Simulation summary

crystal; case; method; remark; lower limit of log10 of the uptake rate on TiN(100) over that on SiO2 (350 °C); upper limit of log10 of the uptake rate on TiN(100) over that on SiO2 (350 °C)
bare (100) face of TiN vs. amorphous SiO2 with 4.1 OH per nm²; "initial uptake of bis(tert-butylimido)bis(dimethylamido)molybdenum after the inhibitor 3-hexyne (100 Pa; a full layer wherever it stays), P_prec = 10 Pa"; transition-state theory on rev-vdW-DF2//r2SCAN+rVV10 (no better than guessing on published processes); "this method missed its lab check on sticking probabilities; first steps on ideal surfaces, not a film's selectivity; one patch of a glass that a learned potential made; the limits are for a further step that takes 1 s or no time; the slab has a lower form; this approach missed its lab check on selectivity; uptake on SiO2 may be too high; uptake on TiN(100) is rough"; -28.8; -26.3